| Compound | Symmetry | System | Functional | Result | experimental value |
|---|---|---|---|---|---|
| Ag2CO3 | #12 | - | HSE06 | computed bandgap energy 1.9 eV | Ag2CO3 (monoclinic, P21/m): band gap = 2.5 eV |
| LaAlO3 | #74 | under biaxial strain of +2.4% in the (001) plane | r2SCAN | ΔE vs. the undeformed cell 16.12 meV/atom; mean biaxial stress (tension positive) 9.758 GPa | - |
| Sn6SSe2Te3 | #12 | under biaxial strain of -1% in the (001) plane | PBEsol | ΔE vs. the undeformed cell 1.317 meV/atom; mean biaxial stress (tension positive) -0.740 GPa | - |
| VMo4Si10 | I4/mmm | +1.6% uniaxial strain along [001] | SCAN | density of states within about 0.4 eV of the Fermi energy 0.185 states/eV per atom; ΔE vs. the undeformed cell 4.761 meV/atom; σ (uniaxial, tension positive) 6.873 GPa | - |
| Zr2Ta3N5 | R-3m | - | MACE-MPA-0 (machine-learned potential) | shear modulus (VRH average) 76.50 GPa; Hill-averaged Young's modulus 212.1 GPa; single-crystal elastic constant C11 418.0 GPa; single-crystal elastic constant C12 258.9 GPa; single-crystal elastic constant C13 268.0 GPa; single-crystal elastic constant C33 372.6 GPa | - |
| Li2TaNbO6 | R3 | +0.8% biaxial strain in the (0001) plane | mBJ | computed min. direct gap 4.441 eV | - |
| Ti2Zn3Sb4 | #215 | at 1 gigapascals | PBEsol | density of states within about 0.2 eV of the Fermi energy 0.519 states/eV per atom; spin polarization near the Fermi level 63.25 %; highest spin moment of any atom 0.956 Bohr magnetons | - |
| FePt3Ni2 | Pmmm | +1.5% biaxial strain in the (001) plane | PBE | average volume per atom 14 A^3/atom | - |